ilmenite CoSnO₃ was studied in PBE+U, where its cell parameter a equals 5.358 Å and its c-axis lattice parameter equals 14.22 Å. Sn2Ge3Si3 [Pm] (+1.2% biaxial strain in the (001) plane) was studied in r²SCAN, where its cell parameter a equals 7.200 Å, its unit-cell edge length b equals 4.155 Å, its c-axis lattice parameter equals 7.112 Å, its ρ equals 4.472 g cm⁻³, its mean nearest-neighbour (NN) spacing equals 2.461 Å and its minimum first-shell coordination distance d_min of Sn equals 2.557 Å. Within GGA-PBEsol, Cd₂ZnTe₃ [Imm2, #44] (ε_[001] = +1.5%, uniaxial) is found to have a strain energy per atom of 0.671 meV atom⁻¹ and an applied uniaxial stress (σ > 0 for tension) of 0.459 GPa. Ba₄Co₂P₃Cl₃ [C2/m, #12] was studied in GGA-PBEsol, where its ρ equals 4.279 g cm⁻³, its mean nearest-neighbour (NN) spacing equals 2.649 Å, its cell parameter a equals 17.41 Å, its unit-cell edge length b equals 4.468 Å, its c-axis lattice parameter equals 8.815 Å and its β (conventional cell) equals 101.2 degrees.